Computed values

Compound	Space group	System	Method	Remark	Result
SrRuOsO6	P312	-	OFR2	doubtful: the run may have ended in a false, metastable or unconverged electronic or spin state	maximum local spin moment 0.000 Bohr magnetons
SrPdZnGe2	I-4m2	(100) surface, 8.5 Å film	DFT-HSE06	doubtful	work function φ 3.82 eV
K2ScTlI6	R3	point defect Te_I (site 2 of 2), 1 in 24	DFT-HSE06	-	computed widest band gap in the vicinity of the Fermi level 1.505 eV; computed occupied-unoccupied gap 1.402 eV; total spin moment per cell 1 Bohr magnetons; maximum local spin moment 0.535 Bohr magnetons
ordered Mg0.5Zn0.5Se	Pmc2_1	-	MS0	-	m_e* 0.18 mₑ
Hf4ZnAlN2	P-6m2	(11-20) surface, 8.0 Å film	r2SCAN+SOC	doubtful: it includes the strain energy of another functional's geometry	surface energy γ 2.09 J/m^2
Cs8K2Cu2O4TeS	I4/mmm	-	DFT-HSE06	-	E_mix (ref. Cs4KCuO2Te and Cs4KCuO2S, both P4/mmm) -0.587 meV per atom
BaAgZn2	R-3m	neutral B interstitial, 32-atom cell	HSE03	-	density of states N(E) averaged over approximately E_F ± 0.4 eV 0.517 states/eV per atom
CuInSiO4	Imma	point defect Ga_Si, 1 in 6	DFT-HSE06	-	computed occupied-unoccupied gap 0.411 eV; total spin moment per cell 1 Bohr magnetons; maximum local spin moment 0.420 Bohr magnetons